Calculated properties

monoclinic Nb1 S2 Se1 Sn1 Te1 [Cm] by rVV10 => enthalpy of formation -0.55 eV/atom
hexagonal Pb1 Pt2 Y1 [P63/mmc] by rMS-RPBEl => enthalpy of formation -0.79 eV/atom
rhombohedral C5 Si2 Ti2 W1 [R3m] by SCAN (remark: doubtful: it includes the strain energy of another functional's geometry) => enthalpy of formation -0.02 eV/atom
rhombohedral Al5 As5 B2 P2 [R3m] by vdW-DF-C09 (remark: doubtful: it includes the strain energy of another functional's geometry) => enthalpy of formation -0.22 eV/atom
rhombohedral Ga1 Na1 Te2 [R-3m] by PET-OMat-S (machine-learned potential) => enthalpy of formation -0.44 eV/atom
orthorhombic As1 Ta1 Te1 [Immm] by r²SCAN+SOC (remark: doubtful: it includes the strain energy of another functional's geometry) => enthalpy of formation -0.38 eV/atom
cubic O1 Ti1 Y3 [Pm-3m] by SevenNet-l3i5 (machine-learned potential) => enthalpy of formation -1.10 eV/atom
tetragonal Cd1 S4 Sn4 Te1 [I4/m] by DFT-HSE06 (remark: doubtful: it includes the strain energy of another functional's geometry) => enthalpy of formation -0.34 eV/atom
NiIr2Se4 [C2/m] by SevenNet-l3i5 (machine-learned potential) => enthalpy of formation -0.19 eV/atom
tetragonal Cd3 Se1 Te2 [I4/mmm] by DFT-r2SCAN => enthalpy of formation -0.46 eV/atom
orthorhombic Ir1 Pd1 Sr1 [Imma] by DFT-HSE06 => enthalpy of formation -0.46 eV/atom
monoclinic Co1 Fe4 Se8 [C2/m] by PET-OMat-S (machine-learned potential) => enthalpy of formation -0.27 eV/atom
hexagonal Ba1 O3 Pd1 [P63/mmc] by SevenNet-0 (machine-learned potential) => enthalpy of formation -1.42 eV/atom
LaInCdTeSe2 [Pm] by PET-OMAD-S (machine-learned potential) => enthalpy of formation -0.91 eV/atom
WMo2Ge2Si4 [C2/m] by DFT-PBEsol => enthalpy of formation -0.41 eV/atom
trigonal C4 Mo1 Si2 Ta1 [P3m1], P3m1 configuration, 30% heteroatomic pairs by PET-MAD-S 1.6 (machine-learned potential) => enthalpy of formation 0.06 eV/atom
CoWAs2 [P63/mmc] by DFT-r2SCAN => enthalpy of formation -0.10 eV/atom
tetragonal Se2 Sn1 Sr1 [P4/mmm] by WC => enthalpy of formation -1.27 eV/atom
tetragonal In4 Ir1 Pt3 Sr2 [P-4m2] by DFT-r2SCAN => enthalpy of formation -0.69 eV/atom
trigonal Au6 La2 Si1 [P-3m1] by r²SCAN+rVV10+SOC => enthalpy of formation -0.64 eV/atom
rhombohedral As1 Cd2 Cl1 [R3m] by TPSS (remark: doubtful: it includes the strain energy of another functional's geometry) => enthalpy of formation -0.33 eV/atom
cubic Co1 Ga1 Mn1 Ti1 [F-43m] by DFT (LDA) => enthalpy of formation -0.40 eV/atom
orthorhombic Cu1 Ga1 Sc1 Te4 [P222] by DFT-PBEsol => enthalpy of formation -0.34 eV/atom
TaTi2 [P63/mmc] by DFT-PBEsol => enthalpy of formation 0.16 eV/atom